Task: estimate the r²SCAN result for an O atom (bonded to 3 Ga; 2.80 Å from the defect) at an O vacancy holding one H (charge +1; as H on metal; the missing O was bonded to 3 Ga; nearest metals Ga at 1.9 Å, Ga at 2.2 Å, Ga at 2.3 Å, Ga at 3.3 Å and Ga at 3.7 Å) in amorphous Ga2O3 (remark: such values missed their lab check; a learned potential made the glass).
Answer: ¹⁷O C_Q 6.96 MHz and η (EFG) 0.47

Task: estimate the r²SCAN result for a perfect crystal of bcc Mo (pulled normal to (111) at 0 K with the lateral lattice held and no shear, in its smallest cell, which allows no slip, tension positive).
Answer: tensile stress at 33.75% strain 45.2 GPa, tensile stress at 34.5% strain 45.1 GPa, tensile stress at 36% strain 44.9 GPa, tensile stress at 39% strain 44.6 GPa and tensile stress at 42% strain 44.5 GPa